At the DFT (PBEsol) level, the Pd-Au-Sn compound Pd3Au3Sn2 in Pmm2, No. 25 (on the lattice of Pd3Cu3Sn2) shows an average distance from each atom to its closest neighbor of 2.699 angstrom and a mean bond length between the Au site and its 12 nearest neighbours of 2.765 angstrom.
At the DFT (PBE) level, the Co-Ni-Al compound CoNiAl2 in P4/mmm, No. 123 (on the lattice of CoPtAl2) shows an average distance from each atom to its closest neighbor of 2.571 angstrom and a mean bond length between the Ni site and its 14 nearest neighbours of 2.765 angstrom.
According to DFT (r2SCAN), ordered Hf0.5Ti0.5B2 in P6/mmm, No. 191 (+3.6% uniaxial strain along [0001], other dimensions held) has an average distance from each atom to its closest neighbor of 2.016 angstrom, a shortest bond length from B to its first coordination sphere of 1.780 angstrom and a first-shell B bond distance (max.) of 1.780 angstrom.
According to DFT (PBEsol), MoVN2 (molybdenum vanadium nitride) in P4/mmm, No. 123 (on the lattice of NbVN2) has an average distance from each atom to its closest neighbor of 2.122 angstrom and a mean bond length between the Mo site and its 6 nearest neighbours of 2.125 angstrom.
According to DFT (PBE), Sn3Ge5 in P3m1 (+2% uniaxial strain along [1-100], other dimensions held) has an average distance from each atom to its closest neighbor of 2.607 angstrom, a shortest bond length from Sn to its first coordination sphere of 2.670 angstrom and a first-shell Sn bond distance (max.) of 2.872 angstrom.
According to DFT (PBEsol), LaY2LuO6 (lanthanum yttrium lutetium oxide) in Pm, No. 6 (+4.5% shear strain between [001] and [010]) has an average distance from each atom to its closest neighbor of 2.246 angstrom, a shortest bond length from La to its first coordination sphere of 2.295 angstrom and a first-shell La bond distance (max.) of 2.748 angstrom.
At the DFT (PBEsol) level, VZr7N8 in P-3m1 (on the lattice of VMo7N8) shows an average distance from each atom to its closest neighbor of 2.107 angstrom and a mean bond length between the Zr site and its 6 nearest neighbours of 2.162 angstrom.
According to DFT (PBEsol), ordered Ge0.5Si0.5O2 in Cmmm, No. 65 (+2% uniaxial strain along [100], other dimensions held) has an average distance from each atom to its closest neighbor of 1.824 angstrom, a shortest bond length from Si to its first coordination sphere of 1.797 angstrom and a first-shell Si bond distance (max.) of 1.841 angstrom.